Calculated properties

Within r²SCAN, oxygen-vacancy–hydrogen complex near the interface of an amorphous La2O3 film on amorphous SiO2 (6.1 Å deep in a-La2O3, measured from interface 1) (remark: one site in one model; includes a wider rearrangement of the stack; not checked against measurements) is found to have an E_bind (> 0 if bound) relative to interstitial H 5.5 Å into amorphous La2O3, E_F at CBM (a-La2O3) of -1.24 eV.